{"compound": "MgZn3O4", "space_group": "P3m1", "system": "(11-20)-oriented surface, film thickness 4.9 Å", "method": "DFT (PBE)", "VBM depth below vacuum [eV]": 5.81}
{"compound": "tetragonal silver monoxide", "system": "neutral oxygen vacancy, Ag-rich environment, 32 atoms per supercell", "method": "DFT (PBEsol)", "formation energy E_f [eV]": 1.02}
{"compound": "Ga2Al2AsP3", "space_group": "Pm", "method": "DFT (PBEsol)", "cell volume per atom [Å3/atom]": 20.9}
{"compound": "CuAu-ordered GaAlN2", "system": "neutral nitrogen vacancy, 32-atom supercell, referenced to the pure elements", "method": "optB88-vdW", "remark": "doubtful: it includes the strain energy of another functional's geometry", "formation energy E_f [eV]": 5.27}